Simulation summary

## monolayer of PtS2 atop a polar Ga2Te3 monolayer isostructural with α-In2Se3, 2×2 on √3×√3 cells, rotated by 30°, the polar layer strained to fit, the polar layer's dipole away from PtS2, which lies on its sixfold side
HSE06 on r2SCAN+rVV10 geometries results
remark: not checked against measurements
valence band maximum relative to the vacuum above (at 0.47 of the way from Γ to K in the supercell's folded zone): -5.619 eV
share of the VBM partial charge density in layer 1 from the bottom: 100 %
share of the VBM partial charge density in layer 2 from the bottom: 0.00 %
CBM at supercell M, relative to the vacuum level on the upper side: -4.937 eV
fraction of the CBM probability density in layer 1 from the bottom: 93 %
fraction of the CBM probability density in layer 2 from the bottom: 7 %

## Ga2Se2Te monolayer, α-In2Se3 structure, selenium-gallium-tellurium-gallium-selenium from the bottom, relaxed from a polar start, fourfold metal below and sixfold above
PBEsol results
remark: not checked against measurements; rough, as the gap is nearly or fully closed; the polar form is unstable; another form is lower than the polar one
VBM relative to the vacuum level above: -5.035 eV
E_CBM w.r.t. the vacuum above the top surface: -5.072 eV

## bilayer of GaSe-type GaInS2 (S-In-Ga-S from the bottom) on PtSe2 in AbC AccA stacking, sites lettered from the bottom, anions in capitals, strained to a common lattice
rev-vdW-DF2 with spin-orbit coupling results
remark: not checked against measurements
E_VBM relative to the top-surface vacuum level, at k = Γ + 0.28(K − Γ): -5.270 eV
share of the VBM partial charge density in layer 1 from the bottom: 84 %
share of the VBM partial charge density in layer 2 from the bottom: 16 %
conduction band minimum at Γ relative to the top vacuum level: -4.373 eV
fraction of the CBM probability density in layer 1 from the bottom: 8 %
fraction of the CBM probability density in layer 2 from the bottom: 92 %

## a parallel bilayer of Bi2Se3 in AbCaB CaBcA stacking, sites lettered from the bottom, anions in capitals
optB86b-vdW results
remark: not checked against measurements
VBM relative to the vacuum level above: -5.740 eV
E_CBM w.r.t. the vacuum above the top surface: -5.206 eV

## bilayer of H-WSeTe (Se-W-Te from the bottom) on H-WSeTe (Te-W-Se from the bottom) in AbA CbC stacking, sites lettered from the bottom, anions in capitals
optB86b-vdW results
remark: not checked against measurements
VBM relative to the vacuum level above: -4.315 eV
E_CBM w.r.t. the vacuum above the top surface: -3.446 eV

## Ga2S2Se monolayer, α-In2Se3 structure, sulfur-gallium-selenium-gallium-sulfur from the bottom, relaxed from a polar start, fourfold metal below and sixfold above
HSE06 on r2SCAN+rVV10 geometries results
remark: not checked against measurements
top of the valence band at 0.16 of the distance from Γ to M referred to the vacuum level above: -6.799 eV
conduction band minimum at Γ relative to the top vacuum level: -4.944 eV

## bilayer of GaSe-type Ga2SSe (Se-Ga-Ga-S from the bottom) on GaSe in AbbA BccB stacking, sites lettered from the bottom, anions in capitals, strained to a common lattice
LDA results
remark: not checked against measurements
VBM relative to the vacuum level above: -5.905 eV
E_CBM w.r.t. the vacuum above the top surface: -4.234 eV

## bilayer of GaSe-type Ga2SeTe (Se-Ga-Ga-Te from the bottom) on SnSe2 in AbC BccB stacking, sites lettered from the bottom, anions in capitals, strained to a common lattice
optB86b-vdW results
remark: not checked against measurements; rough, as the gap is nearly or fully closed
VBM relative to the vacuum level above: -5.036 eV
E_CBM w.r.t. the vacuum above the top surface: -5.001 eV

## AP-stacked bilayer of GaSe-structured AlS with the AbbA BaaB stacking sequence, sites lettered from the bottom, anions in capitals
LDA results
remark: not checked against measurements
VBM relative to the vacuum level above: -6.194 eV
E_CBM w.r.t. the vacuum above the top surface: -4.521 eV

## monolayer CuAlP2S6 with a CuInP2S6-type structure, relaxed from a polar start, dipole pointing up
PBEsol results
remark: not checked against measurements; another form is lower than the polar one
VBM relative to the vacuum level above: -5.677 eV
E_CBM w.r.t. the vacuum above the top surface: -3.464 eV

## parallel-stacked bilayer WSi2N4 (AbBcBbA BcCaCcB), at +2% biaxial strain, sites lettered from the bottom, anions in capitals
rev-vdW-DF2 results
remark: not checked against measurements
VBM relative to the vacuum level above: -4.989 eV
E_CBM w.r.t. the vacuum above the top surface: -3.577 eV

## monolayer AgGaP2S6 with a CuInP2S6-type structure, relaxed from a polar start
PBEsol with spin-orbit coupling results
remark: not checked against measurements; it has no polar well
VB edge position at K relative to E_vac on the upper side: -5.732 eV
conduction band minimum at Γ relative to the top vacuum level: -4.354 eV

## monolayer HfSe2 on a polar monolayer of CuBiP2Se6, √3×√3 on 1×1 cells, rotated by 30°, the polar layer strained to fit, the polar layer's dipole towards HfSe2, which lies on its side with the Cu
HSE06 on r2SCAN+rVV10 geometries results
remark: not checked against measurements
valence band maximum relative to the vacuum above (at 0.50 of the way from Γ to M in the supercell's folded zone): -6.013 eV
share of the VBM partial charge density in layer 1 from the bottom: 97 %
share of the VBM partial charge density in layer 2 from the bottom: 3 %
CBM at supercell M, relative to the vacuum level on the upper side: -4.823 eV
fraction of the CBM probability density in layer 1 from the bottom: 1 %
fraction of the CBM probability density in layer 2 from the bottom: 99 %

## bilayer of GaSe-type GaInTe2 (Te-Ga-In-Te from the bottom) on GaSe-type GaInTe2 (Te-In-Ga-Te from the bottom) in AbbA BaaB stacking, sites lettered from the bottom, anions in capitals
rev-vdW-DF2 with spin-orbit coupling results
remark: not checked against measurements
E_VBM relative to the top-surface vacuum level, at k = Γ + 0.08(K − Γ): -5.110 eV
share of the VBM partial charge density in layer 1 from the bottom: 50 %
share of the VBM partial charge density in layer 2 from the bottom: 50 %
E_CBM at M w.r.t. the vacuum above the top surface: -4.472 eV
fraction of the CBM probability density in layer 1 from the bottom: 50 %
fraction of the CBM probability density in layer 2 from the bottom: 50 %

## monolayer TaOCl2 (NbOI2 type), relaxed from a polar start
r2SCAN results
remark: not checked against measurements; it has no polar well
VBM relative to the vacuum level above: -5.971 eV
E_CBM w.r.t. the vacuum above the top surface: -4.780 eV

## ZrSSe (S-Zr-Se from the bottom) on PtSe2 bilayer in AbC AbC stacking, sites lettered from the bottom, anions in capitals, strained to a common lattice
optB86b-vdW results
remark: not checked against measurements
VBM relative to the vacuum level above: -5.780 eV
E_CBM w.r.t. the vacuum above the top surface: -5.356 eV